Calculated properties

1. InGaZnO4 (amorphous, low density, 4.75 g/cm³), O atom (of a hydroxyl; neighbours Ga at 1.93 Å (which has 4 O), In at 2.13 Å (5 O); H at 1.000 Å; 1.0 Å from the defect) at interstitial H (charge -1; as a hydroxyl; nearest metals Ga at 2.4 Å, In at 2.5 Å, Zn at 2.7 Å, In at 2.9 Å and In at 3.0 Å): HSE06 on r2SCAN geometries (remark: such values missed their lab check; a learned potential made the glass; metals trap two of the electrons, and in HSE06 such forms are almost never as stable as charge +1) quadrupole coupling C_Q of ¹⁷O -4.14 MHz, field-gradient asymmetry η 0.66
2. Si(100)-(2×1), with one H on each dimer atom, etch step Cl2(g) → Cl (held as an anion, near the surface but with no covalent bond to it) + Cl (on a further Si and a further Si), with the surface's Si-Si parted (the first reaction of Cl2 near the Si-Si back bond of (*Si)2SiCl2; once the site has reacted with 1 HCl), 1.18 nm² cell: RPBE//r2SCAN+rVV10 (remark: not checked against measurements) adsorption energy before reaction (negative if bound) 0.15 eV, reaction energy (from the separated reactants to the product) -0.25 eV
3. polar dissociation of an isolated CHBrI2 molecule to CHI2⁺ and Br⁻ by electron impact: ωB97M-V//ωB97X-D3(BJ) (remark: not checked against measurements) thermochemical threshold energy at 0 K 7.03 eV
4. hydroxylated monoclinic HfO2(-111), with 2.3 terminal OH and 2.3 bridging OH per nm², surface O atom (bonded to Hf, and to Si of the adsorbate; accepting an H bond from O; level with the adsorbate-free surface's top heavy atom) beside the adsorbed product of the step O-H* + SiCl4 → O-SiCl3* + HCl, coverage 0.76 per nm²: PBEsol ΔSCF on r2SCAN+rVV10 geometries (remark: its lab check passed, but had no case like this; the product may have lower forms) core-level O 1s binding energy (from the vacuum level of the adsorbate-free surface, calibrated to one measured line) 535.45 eV, core-level O 1s binding-energy shift (relative to the substrate's own line) 0.10 eV
5. methylated a-SiO2 representing SiOCH, with surface densities of 2.8 nm⁻² for Si-CH3 and 1.4 nm⁻² for OH, reaction [C4H9O3P]H* + RuCp2 → [C4H9O3P]Ru(C5H5)* + CpH (RuCp2 = bis(cyclopentadienyl)ruthenium) at a full inhibitor layer of butylphosphonic acid (bound by BuPO3H2 + OH* → PC4H10O3* + H2O; 0.7 per nm²), 1.45 nm² supercell: r2SCAN+rVV10 (remark: not checked against measurements; one patch of a glass that a learned potential made; the slab may have a lower form) transition-state energy (relative to the separated reactants) 1.46 eV, activation barrier (from the adsorbed state) 2.22 eV, reaction energy (from the separated reactants to the adsorbed products) 0.49 eV, reaction energy (from the separated reactants to the separated products) 1.77 eV
6. Ru(0001) with a quarter monolayer of atomic oxygen adsorbed at hcp hollows in a (2×2) arrangement, surface Ru atom (bonded to H and 9 Ru; 1.2 Å below the adsorbate-free surface's top heavy atom; one of 2 alike) beside intact adsorbed ZrCp(NMe2)3, adsorbate coverage of 0.99 per nm²: PBEsol ΔSCF on r2SCAN+rVV10 geometries (remark: its lab check passed, but had no case like this) core-level Ru 3d5/2 binding energy (from the Fermi level, calibrated to one measured line) 279.60 eV, core-level Ru 3d5/2 binding-energy shift (relative to the substrate's own line) -0.39 eV
7. gas-phase reaction WF6 + SiH(OSiH3)3 → WHF5 + SiF(OSiH3)3, second reactant: a molecular model of a hydride; surface modeled: silica: ωB97M-V//ωB97X-D3(BJ) (remark: not checked against measurements) activation enthalpy at 298 K (from separated reactants, singlet path) 92.1 kJ/mol
8. NiSi (Pnma), Ru migration by the vacancy mechanism, on Ni's site, paired with a vacancy of Ni, axes b < a < c, rich limits set by the pure elements or spontaneous vacancies, ignoring other compounds: DFT-r2SCAN (remark: this method missed its lab check; diffusion in real samples may be far faster) activation energy of diffusion with equilibrium vacancies (Ni-rich) 4.93 eV, activation energy of diffusion with equilibrium vacancies (Si-rich) 3.98 eV